Computed values

Q: What does DFT-PBEsol give for Sn₃InO in Pm-3m (-1% biaxial strain in the (001) plane) (remark: without LO-TO splitting)?
A: The maximum zone-center phonon frequency (no LO-TO splitting) is 97 cm⁻¹.

Task: estimate the DFT-PBEsol result for Sr₂PbO₄ in I4/mmm (remark: without LO-TO splitting).
Answer: maximum zone-center phonon frequency (no LO-TO splitting) 637 cm⁻¹

Q: What does DFT-PBEsol give for Y₂GeO₅ in Cmc2₁ (+2% biaxial strain in the (001) plane, other dimensions held) (remark: without LO-TO splitting)?
A: The maximum zone-center phonon frequency (no LO-TO splitting) is 786 cm⁻¹.

Task: estimate the DFT-r2SCAN result for V₂Pd₈NiRu in C2/m (+2.4% uniaxial strain along [010]) (remark: without LO-TO splitting).
Answer: maximum zone-center phonon frequency (no LO-TO splitting) 240 cm⁻¹

Task: estimate the PET-OMat-S (machine-learned potential) result for AgAl₄Si in P4/mmm (remark: without LO-TO splitting).
Answer: maximum zone-center phonon frequency (no LO-TO splitting) 316 cm⁻¹

Q: What does DFT-PBEsol give for ZnSiSb2 in I-42d (+0.5% biaxial strain in the (100) plane) (remark: without LO-TO splitting)?
A: The maximum zone-center phonon frequency (no LO-TO splitting) is 335 cm⁻¹.

Task: estimate the vdW-DF2 result for ZrPtCoAl in F-43m (remark: not the ground state; without LO-TO splitting).
Answer: maximum zone-center phonon frequency (no LO-TO splitting) 224 cm⁻¹

Q: What does DFT-PBEsol give for ordered Al₂Sn₀.₅Si₀.₅Se in I-4 (remark: without LO-TO splitting)?
A: The maximum zone-center phonon frequency (no LO-TO splitting) is 423 cm⁻¹.

Q: What does DFT-r2SCAN give for Ba2ZnH6 in P-3m1 (+1.2% biaxial strain in the (0001) plane) (remark: without LO-TO splitting)?
A: The maximum zone-center phonon frequency (no LO-TO splitting) is 1208 cm⁻¹.

Task: estimate the DFT-r2SCAN result for ordered In₀.₇₅Al₀.₂₅P₀.₇₅Sb₀.₂₅ in Pmm2 (+2% biaxial strain in the (100) plane) (remark: without LO-TO splitting).
Answer: maximum zone-center phonon frequency (no LO-TO splitting) 363 cm⁻¹

Q: What does r2SCAN+D3(BJ) give for Nb₃ZrS₅Te₃ in P3m1 (remark: without LO-TO splitting)?
A: The maximum zone-center phonon frequency (no LO-TO splitting) is 371 cm⁻¹.

Q: What does PET-MAD-S 1.6 (machine-learned potential) give for NaSbTe₂ in R3m (remark: without LO-TO splitting)?
A: The maximum zone-center phonon frequency (no LO-TO splitting) is 163 cm⁻¹.

Q: What does PET-MAD-S 1.6 (machine-learned potential) give for ZnAl₂GeN₄ in I-42m (remark: without LO-TO splitting)?
A: The maximum zone-center phonon frequency (no LO-TO splitting) is 742 cm⁻¹.

Task: estimate the PET-OMAD-S (machine-learned potential) result for Ta₄Nb₄NiPd₃ in I4mm (at 1.5 GPa) (remark: without LO-TO splitting).
Answer: maximum zone-center phonon frequency (no LO-TO splitting) 226 cm⁻¹

Task: estimate the DFT-PBEsol result for InAl5P6 in C222 (remark: without LO-TO splitting).
Answer: maximum zone-center phonon frequency (no LO-TO splitting) 442 cm⁻¹

Task: estimate the DFT-PBEsol result for CaAuSb in P6₃mc (+2.4% uniaxial strain along [1-100]) (remark: without LO-TO splitting).
Answer: maximum zone-center phonon frequency (no LO-TO splitting) 217 cm⁻¹

Q: What does PET-MAD-S 1.6+D3(BJ) (machine-learned potential) give for Sr₂YAgF₈ in I4/mmm (remark: without LO-TO splitting)?
A: The maximum zone-center phonon frequency (no LO-TO splitting) is 425 cm⁻¹.

Q: What does DFT-r2SCAN give for PtPd₂ in P-3m1 (+1% biaxial strain in the (0001) plane) (remark: without LO-TO splitting)?
A: The maximum zone-center phonon frequency (no LO-TO splitting) is 199 cm⁻¹.

Task: estimate the optB86b-vdW result for HBr phase III in Cmc2₁ (at 1.5 GPa) (remark: without LO-TO splitting).
Answer: maximum zone-center phonon frequency (no LO-TO splitting) 2087 cm⁻¹

Q: What does DFT-PBEsol give for Ga₂Al₂NSb₃ in R3m (remark: without LO-TO splitting)?
A: The maximum zone-center phonon frequency (no LO-TO splitting) is 691 cm⁻¹.

Q: What does DFT-HSE06 give for Cs₃AgTe in P6₃/m (-0.5% uniaxial strain along [0001]) (remark: without LO-TO splitting)?
A: The maximum zone-center phonon frequency (no LO-TO splitting) is 136 cm⁻¹.

Q: What does DFT-PBEsol give for ordered Mg₀.₅Cd₀.₅SnAs₂ in I-4 (remark: without LO-TO splitting)?
A: The maximum zone-center phonon frequency (no LO-TO splitting) is 284 cm⁻¹.

Q: What does DFT-PBEsol give for MgZrIrIn in F-43m (-1.5% uniaxial strain along [110]) (remark: without LO-TO splitting)?
A: The maximum zone-center phonon frequency (no LO-TO splitting) is 299 cm⁻¹.

Task: estimate the DFT-PBEsol result for Li2PtH6 in Fm-3m (+2.4% biaxial strain in the (001) plane) (remark: without LO-TO splitting).
Answer: maximum zone-center phonon frequency (no LO-TO splitting) 2132 cm⁻¹